Computed values

1. Cu2CdSiTeS3 (Cm): r²SCAN+rVV10 lattice contribution to the thermal conductivity at 300 K, maximized over direction (Boltzmann equation, r2SCAN functional) 3.81 W/(m K)
2. D022 TaNi3 (I4/mmm): the Boltzmann equation for a metal (on r²SCAN's electron-phonon coupling, with PBEsol's spin-orbit correction) electronic mean free path ℓ at T = 300 K from r²SCAN, with any spin–orbit coupling correction included 14.3 nm, resistivity due to electron-phonon scattering at 300 K 9.87 μΩ-cm, electrical resistivity of a square nanowire 8 nm wide at 300 K (r2SCAN, with any SOC correction) 19.8 μΩ-cm, Drude relaxation time at 300 K (r2SCAN, with any spin-orbit correction) 26.8 fs, ρ_max/ρ_min over directions (r2SCAN, SOC-corrected where applicable) 1.33, ρ_ph(300 K) along the best-conducting direction (r2SCAN, SOC-corrected where applicable) 9.05 μΩ-cm